Q: What does SevenNet-l3i5 (machine-learned potential) give for TiMoCo6 intermetallic (P-6m2, no. 187) (-3% biaxial strain parallel to (0001), zero out-of-plane strain)?
A: The energy relative to the unstrained cell is 34.56 meV/atom and the mean in-plane stress, positive in tension is -17.47 GPa.

Q: What does PET-MAD-S 1.6 (machine-learned potential) give for the strontium copper oxide SrCu2O3 (Pmmn, no. 59) (under biaxial strain of -0.8% in the (010) plane)?
A: The energy relative to the unstrained cell is 0.972 meV/atom and the mean in-plane stress, positive in tension is -1.478 GPa.

Task: estimate the PET-MAD-S 1.6 (machine-learned potential) result for thallium lead iodide (Cmcm, no. 63) (under biaxial strain of +3.6% in the (001) plane).
Answer: energy relative to the unstrained cell 8.785 meV/atom and mean in-plane stress, positive in tension 0.890 GPa

Task: estimate the SevenNet-0+D3(BJ) (machine-learned potential) result for ordered CsLaTe0.5Se1.5 (P3m1, no. 156) (under biaxial strain of +1% in the (11-20) plane).
Answer: energy relative to the unstrained cell 1.096 meV/atom and mean in-plane stress, positive in tension 0.465 GPa

Q: What does PET-OMat-S (machine-learned potential) give for the iron gallium nitride Fe3GaN (Cmcm, no. 63) (under biaxial strain of +0.5% in the (001) plane)?
A: The energy relative to the unstrained cell is 0.438 meV/atom and the mean in-plane stress, positive in tension is 1.177 GPa.

Q: What does r2SCAN+D3(BJ) give for Te2PtS6 (C2/m, no. 12) (under uniaxial strain of +1.5% in the [010] direction)?
A: The energy relative to the unstrained cell is 1.752 meV/atom and the uniaxial stress, positive in tension is 1.586 GPa.

Q: What does PET-OMat-S (machine-learned potential) give for ordered TiTa0.5Nb0.5Co2Al2 (Cm, no. 8) (under biaxial strain of +3% in the (001) plane)?
A: The energy relative to the unstrained cell is 18.24 meV/atom and the mean in-plane stress, positive in tension is 6.696 GPa.

Q: What does rev-vdW-DF2 give for silicon monotelluride (Cmc2_1, no. 36) (ε = +1.5% along [001], all other strain components zero)?
A: The energy relative to the unstrained cell is 1.475 meV/atom and the uniaxial stress, positive in tension is 1.289 GPa.

Q: What does PET-OMat-S (machine-learned potential) give for Pd3Ag2 (P4/mmm) (-1% biaxial strain in the (001) plane)?
A: The energy relative to the unstrained cell is 1.112 meV/atom and the mean in-plane stress, positive in tension is -1.066 GPa.

Task: estimate the PET-MAD-S 1.6 (machine-learned potential) result for B6P5As (Cm, no. 8) (strained +1.12% in shear between [001] and [010]).
Answer: energy relative to the unstrained cell 0.695 meV/atom and shear stress 1.701 GPa

Task: estimate the PBEsol result for Al3B2Sb5 (I-4m2) (-3% biaxial strain in the (001) plane).
Answer: energy relative to the unstrained cell 16.23 meV/atom and mean in-plane stress, positive in tension -3.700 GPa

Task: estimate the r²SCAN result for Ir3CuAl6 intermetallic (P3m1, no. 156) (under biaxial strain of -2% in the (0001) plane) (remark: doubtful).
Answer: energy relative to the unstrained cell 12.05 meV/atom

Q: What does PET-MAD-S 1.6 (machine-learned potential) give for Ag2SiTe3 (Cm, no. 8) (strained +6.75% in shear between [100] and [010])?
A: The energy relative to the unstrained cell is 2.630 meV/atom and the shear stress is 0.409 GPa.

Task: estimate the MS2 result for CuAu-ordered copper indium sulfide (P-4m2, no. 115) (under uniaxial strain of -0.5% in the [110] direction).
Answer: energy relative to the unstrained cell 0.083 meV/atom and uniaxial stress, positive in tension -0.201 GPa

Task: estimate the r2SCAN+D3(BJ) result for the yttrium palladium zinc silicide Y2Pd3ZnSi4 (P-4m2, no. 115) (under biaxial strain of -2% in the (001) plane) (remark: doubtful).
Answer: energy relative to the unstrained cell 1.967 meV/atom

Task: estimate the HSE06 result for the lead yttrium niobium oxide Pb2YNbO6 (C2/m, no. 12) (+2.4% biaxial strain parallel to (001), zero out-of-plane strain) (remark: doubtful: two programs disagree under PBEsol).
Answer: energy relative to the unstrained cell 15.10 meV/atom

Task: estimate the r²SCAN result for HgCu2SiSeS2Te (Cm, no. 8) (under uniaxial strain of +1% in the [001] direction).
Answer: energy relative to the unstrained cell 0.452 meV/atom and uniaxial stress, positive in tension 0.639 GPa

Q: What does rev-vdW-DF2 give for tetradymite-type Sb2SeTe2 (strained +3.6% in shear between [1-100] and [0001])?
A: The energy relative to the unstrained cell is 2.698 meV/atom and the shear stress is 0.705 GPa.

Task: estimate the r²SCAN result for Cd2OTe (I-42d, no. 122) (+1.5% biaxial strain parallel to (100), zero out-of-plane strain).
Answer: energy relative to the unstrained cell 4.335 meV/atom and mean in-plane stress, positive in tension 1.964 GPa

Q: What does SevenNet-0 (machine-learned potential) give for Sc4P3S (Cmmm) (+0.8% biaxial strain in the (100) plane)?
A: The energy relative to the unstrained cell is 1.153 meV/atom and the mean in-plane stress, positive in tension is 1.221 GPa.

Task: estimate the MACE-MPA-0 (machine-learned potential) result for the lanthanum platinum aluminum germanide LaPtAlGe (Cmcm, no. 63) (under uniaxial strain of +1% in the [010] direction).
Answer: energy relative to the unstrained cell 0.547 meV/atom and uniaxial stress, positive in tension 0.818 GPa

Q: What does PBEsol give for thallium(I) nitrite (P3_121, no. 152) (under biaxial strain of +2.4% in the (0001) plane)?
A: The energy relative to the unstrained cell is 1.763 meV/atom and the mean in-plane stress, positive in tension is 0.964 GPa.

Q: What does PET-OMAD-S+D3(BJ) (machine-learned potential) give for ordered Hf0.5Zr0.5S1.25Se0.75 (Pm, no. 6) (strained +4.5% in shear between [100] and [010])?
A: The energy relative to the unstrained cell is 6.735 meV/atom and the shear stress is 2.272 GPa.

Task: estimate the PET-OMat-S (machine-learned potential) result for ScPdSn (P-62m) (-1% uniaxial strain along [0001]).
Answer: energy relative to the unstrained cell 0.502 meV/atom and uniaxial stress, positive in tension -0.847 GPa